Simulation summary

* cassiterite (SnO₂), (Zn_Sn + V_O) complex, in its lowest form at each charge: HSE06 (remark: the supercell may bias an open shell's anisotropy; not checked against measurements) strain derivative of the defect formation energy, dE_f/dε, for biaxial tension in the (001) plane, q = +1, E_F at the VBM -39 meV/%, rate of change of the formation energy with uniaxial-stress tensile strain along [100], q = +1, Fermi energy at the valence band edge, lowest value over orientations -11 meV/%, formation energy change per unit tensile strain under [100] uniaxial stress, highest value over orientations, q = +1, E_F at the valence band maximum -5 meV/%
* the Si adatom on Si-terminated C49 ZrSi2(130), ideal cut, lowest-energy termination: RPBE (remark: not checked against measurements; this ideal face wouldn't be stable in equilibrium) effective formation energy, measured from the perfectly stoichiometric bulk crystal at 300 °C -0.35 eV
* the reaction Al(C2H5)3* + ZrCpCl3* → Al(C2H5)3Cl* + ZrCpCl2* on Al-terminated D023-ZrAl3(110): rev-vdW-DF2 (remark: this method puts whole depositions too far uphill) surface reaction energy ΔE, each adsorbate in its own cell -0.02 eV
* reaction Ni(CH2CHCH2)(Cp)* → Ni(CH2CHCH2)* + (Cp)* on Al/Ni-terminated NiAl(110) precovered with 2.1 CH3CH(CH2)CH3 per nm², 0.94 nm² cell: optB88-vdW//rev-vdW-DF2 (remark: the same calculation in rev-vdW-DF2 missed its lab check on clean surfaces' barriers; DFT didn't follow the whole path; the clean surface's value is doubtful; it binds differently on the clean surface) coverage-induced shift of the transition-state energy from its clean-surface value, both relative to the gas phase -0.66 eV
* HfO₂(-111) (monoclinic, hydroxylated, 2.3 terminal OH nm⁻² + 2.3 bridging OH nm⁻²), O atom (in C8H19HfO3; bonded to C and Hf, and to Hf of the surface) of the adsorbed product of the step O-Hf(OtBu)3* + H2O → O-Hf(OH)(OtBu)2* + tBuOH (earlier: Hf(OtBu)4 binds at O-H and loses OtBu as tBuOH), coverage 0.76 per nm²: HSE06 ΔSCF on r2SCAN+rVV10 geometries (remark: its lab check passed, but had no case like this; the product may have lower forms) binding energy E_b of the oxygen 1s level with respect to the vacuum level of the surface without adsorbates (calibrated to one measured line) 536.74 eV, O 1s binding energy shift relative to the substrate peak 1.55 eV
* hydroxylated α-Al₂O₃(0001) (15.3 bridging OH/nm²), band of the rock of CH3 bonded to Si (the 2nd highest in wavenumber of 3 such; 2 modes per cell) at the reacting site before the step O-SiMe3* + TiCl4 → O-TiCl3* + SiMe3Cl (earlier: SiMe3(NMe2) binds at O-H and loses NMe2 as HNMe2), 1.4 nm² cell: r2SCAN+rVV10 (remark: not checked against measurements) absolute IR intensity A per cell (E-field perpendicular to the surface) 3.2 km/mol
* NbN (P-6m2), Ga_N defect: optB86b-vdW on r2SCAN geometries (remark: not checked against measurements) defect formation energy of dissolved Ga, chemical potentials set by bulk Ga and N₂ 7.71 eV
* reaction Cu(dmap)2* → Cu(dmap)* + dmap* on Al-terminated θ-CuAl2(001) precovered with 2.7 CH3CH(CH2)CH3 per nm², 1.83 nm² cell, dmap: 1-dimethylamino-2-propoxide: harmonic transition-state theory on RPBE//rev-vdW-DF2 (remark: the surface itself rearranges; the layer rearranges into a higher form than its reference, and a lower one may exist; the search may have missed a lower arrangement of the layer; any barrier to entering the layer is left out; may be too fast, as any rise to the separated fragments isn't counted) common logarithm of the reaction probability per surface collision from the gas phase at 300 °C, layer blocking not included -9.3
* WSe2, recoiling Se atom, 2H polytype, bonded to 3 W, 150-atom cell at 0 K, at r2SCAN+rVV10's lattice, kicked about 3° off the line of one of its bonds, away from that neighbour, 98° from pointing at a bonded neighbour, 133° from the c axis, on a line that passes 2.3 Å from the Se atom 3.0 Å ahead: r2SCAN molecular dynamics (remark: not checked against measurements) stored energy E_stored of the relaxed displacement damage from a primary knock-on atom of 10.9 eV 6.85 eV, stored energy E_stored of the relaxed displacement damage from a primary knock-on atom of 11.9 eV 6.84 eV
* ZrSSe/SnSe₂ stack with the upper layer slid 7/12 of the long diagonal away from AbC CbA stacking, ZrSSe uppermost in S-Zr-Se order from the bottom, sites lettered from the bottom, anions in capitals, strained to a common lattice, AbC AcB is at 1/3: r2SCAN+rVV10 (remark: not checked against measurements) E − E(AbC AcB) -1.55 meV per unit cell, distance from the top atomic plane of the lower layer to the bottom atomic plane of the upper layer 3.148 Å, change in electrostatic potential from the bottom vacuum to the top vacuum -122.4 mV
* indium gallium oxide (amorphous, 1 In per 2 Ga), O atom (bonded to 2 In and 2 Ga; to 2 In and 1 Ga without the defect; 2.64 Å from the defect) at an O vacancy holding two H (charge +2; as one H on metal and a hydroxyl; the missing O was bonded to 3 Ga; nearest metals Ga at 2.0 Å, Ga at 2.1 Å, Ga at 2.3 Å, Ga at 2.8 Å and Ga at 3.1 Å): r²SCAN (remark: not checked against measurements; a learned potential made the glass; without the cell's charged background, about 0.2 eV higher per unit of positive charge; with the core hole its sign may differ) initial-state chemical shift of the O 1s binding energy from its mean in the defect-free film 0.48 eV, change in the atom's initial-state O 1s binding energy on introducing the defect 0.49 eV
* SiO₂ (amorphous, densified), reaction Si-O + H2 → Si-H + H-O of one molecule with one Si-O bond, at one 1.61 Å bond picked as typical, with the attacked Si bonded to 4 O, and the leaving O to 2 Si at an angle of 142° to the bond: PBE0-D3(BJ) on r2SCAN+rVV10 geometries (remark: the glass is a bond-switching model) calculated E_LUMO − E_HOMO at Γ for the starting cell without the molecule 8.34 eV, calculated reactant-state energy gap of the cell at the Gamma point (molecule alongside) 8.39 eV, calculated gamma-point energy gap of the simulation cell at the TS geometry 7.21 eV, calculated E_g (supercell, Γ, product state) 8.14 eV